gas-phase ion-pair formation e⁻ + GeCl2(NMe2)2 → GeCl(NMe2)2⁺ + Cl⁻ + e⁻ | B2GP-PLYP-D3(BJ)//ωB97X-D3(BJ) (remark: not checked against measurements) | reaction threshold energy from thermochemistry at 0 K: 6.90 eV
p(2×1)-O/Mo(110) (0.5 ML, threefold hollow), O atom (in CO; bonded to C) of reacted tricarbonyl(2,3-dimethylbutadiene)ruthenium (split into C8H10O2Ru (on Mo and O) and CO (on Mo)), surface coverage 0.89 nm⁻² | r2SCAN+rVV10 (remark: other products may be lower) | O–C bond length: 1.17 Å | height z (z = 0 at the top heavy atom of the adsorbate-free surface): 1.6 Å
[WO2(C2H4O2)(OH)2(H2O)] in water, distorted octahedral, singlet, ligand bound by 1 carboxyl O, protonated at carboxyl O; ligand, in any protonation state: acetate | ωB97M-V/SMD//B3LYP-D4 with no outer waters | HOMO energy level (E_HOMO): -10.774 eV | energy of the lowest unoccupied molecular orbital (which may be diffuse): 0.729 eV | Gibbs energy of solvation in a continuum solvent: -133.5 kJ/mol | molecular dipole moment: 14.37 D
rutile SnO2 (P4_2/mnm, tetragonal), Y(Sn), energetically preferred configuration in each charge state | HSE06 (remark: the supercell may bias an open shell's anisotropy; not checked against measurements) | biaxial strain coefficient of the formation energy ((001) plane, tensile strain positive) in charge state +1, Fermi energy at the valence-band maximum: -147 meV/% | strain coefficient of the formation energy for uniaxial stress along [100], tension positive, charge state q = +1, EF = VBM: -31 meV/%
aqueous cleavage of the Al-O bond of Al(OH)2(H2O)-OSi(OH)3 (a cluster model of a silicate of Al) by two HF, reactants plus 3 explicit H2O, preformed etchant complex conc. 1 M, incoming group attaches to the metal first | ωB97M-V/SMD//B3LYP-D4 (remark: this method missed its lab check; includes the metal's uptake of water; the metal may hold too few waters; forms with a further bridge, which can be much lower, were left out) | electronic energy of the third intermediate relative to the separated reactants (with the bond whole and a new group other than water on the metal): -152.3 kJ/mol | relative electronic energy of TS4 (Al–O bond breaking, separated reactants set to zero): -146.0 kJ/mol | ΔEel(separated reactants → product complex): -161.2 kJ/mol
gaseous Ir(PF3), name: (trifluorophosphine)iridium | ωB97M-V without VV10//ωB97X-D3(BJ) | dipole moment μ: 2.86 D
Y-doped m-Hf0.5Zr0.5O2 (P21/c), 6.25 cat% Y, with 1.56% compensating O vacancies, epitaxially strained to the (001) plane of the polar phase at +1% biaxial strain, in its own lowest-energy orientation, single Hf15Zr15Y2O63 SQS | r2SCAN+rVV10 | average effective coordination number of Y: 6.8 | mean Y bond length: 2.273 Å | average effective coordination number of Hf: 6.6 | mean Hf bond length: 2.130 Å | average effective coordination number of Zr: 6.6 | mean Zr bond length: 2.144 Å
gas-phase dissociative electron attachment e⁻ + 1,4-C6H4(NH2)2 → C6H7N2 (SMILES [NH]c1ccc(N)cc1) + H⁻, parent molecule: 1,4-diaminobenzene | PBE0-D3(BJ)//ωB97X-D3(BJ) (remark: not checked against measurements) | reaction threshold energy from thermochemistry at 0 K: 2.94 eV
the reaction Al(CH3)2* → Al(CH3)* + CH3* on Rh(211) | optB88-vdW//rev-vdW-DF2 (remark: this method puts whole depositions too far uphill) | ΔE of reaction with adsorbates at infinite separation: -0.67 eV
H-terminated Si(001)-2×1 (except at the reaction site), reaction B(CH3)3(g) → B(CH3)2* + CH3* (dissociative adsorption) at the two atoms of one dimer (bare Si and bare Si), simulation box cross-sectional area: 2.36 nm2 | transition-state theory on rev-vdW-DF2//r2SCAN+rVV10 (remark: r2SCAN+rVV10 missed its lab check on barriers) | log10 of the rate constant (s⁻¹) for reaction from the adsorbed state at 800 °C: 11.3 | log10 of the rate constant (s⁻¹) for reaction from the adsorbed state at 1000 °C: 11.4
Re2P (Pnma), r2SCAN structure, axes b < a < c | PBEsol | areal ballistic conductance for transport normal to the (001) plane: 0.608 ×10¹⁵ S/m² | areal ballistic conductance for transport normal to the (100) plane: 0.522 ×10¹⁵ S/m² | areal ballistic conductance for transport normal to the (010) plane: 0.578 ×10¹⁵ S/m² | areal ballistic conductance for transport normal to the (110) plane: 0.550 ×10¹⁵ S/m² | areal ballistic conductance for transport normal to the (101) plane: 0.554 ×10¹⁵ S/m² | areal ballistic conductance for transport normal to the (011) plane: 0.594 ×10¹⁵ S/m²
Cu at the Σ9 (221)[1-10] symmetric tilt grain boundary in fcc Al, one solute atom per 0.96 nm² | RPBE (remark: only its sign in r2SCAN was checked against measurements) | Rice-Wang change in cleavage work per impurity atom (negative when embrittling), impurity at its minimum-energy site on either cleaved surface: 0.12 eV